Calculated properties

DFT (r2SCAN) predicts that V_{Ag} (q = 0) in Ba-Pd-Ag compound BaPd2Ag4 (space group I4/mmm) (28-atom cell) has a density of states within about 0.4 eV of the Fermi level of 0.310 states/eV per atom.
BLYP predicts that V_{Ag} (q = 0) (site 1 of 2) in Pt-Ag compound Pt13Ag3 (space group P-6m2) (48-atom cell, Pt-rich) (remark: doubtful: it includes the strain energy of another functional's geometry) has a formation energy of -0.08 eV.
DFT (r2SCAN) gives V_{Sc} (q = 0) in ordered ScGa2.5Al0.5 (space group Pbam) (32-atom cell) a mean outward shift of the defect site's first shell of neighbours of -0.108 Å and a largest shift of a host atom of 0.124 Å.
DFT-PBEsol gives LaYNi2Ge4 (space group C2) a density of states within about 0.4 eV of the Fermi level of 0.419 states/eV per atom.